Simulation summary

Cu3AsSe4 (P-43m, no. 215) was studied in vdW-DF3-opt2, where its N(E) within ~0.2 eV of E_F equals 0.456 states/eV per atom. Ti2Al (Cmcm, no. 63) (at the lattice parameters of V2Al) was studied in HSE, where its N(E) within ~0.2 eV of E_F equals 0.542 states/eV per atom, its spin polarization near the Fermi level equals -36.03 % and its largest local spin magnetic moment μ_spin equals 1.059 Bohr magnetons.